## A-type La2O3, vacancy-Ge pair (V_{O}–Ge_{La}), charge 0, spin 1/2, on the O site with 4 La at a mean 2.39 Å, about Cs symmetry, nucleus: La with 6 O at 2.36 to 2.56 Å, 3.97 Å from the atom with the most spin, mean of 2 alike
hybrid DFT (HSE06) results
remark: this charge is never the stable one
Voronoi atomic spin population ρ: 0.032 electrons
s-projected spin magnetization within the atom's PAW sphere: 0.001 electrons
Np↑ − Np↓ in the atom's PAW sphere: 0.002 electrons
d-projected spin magnetization within the atom's PAW sphere: 0.006 electrons
f-projected spin magnetization within the atom's PAW sphere: 0.001 electrons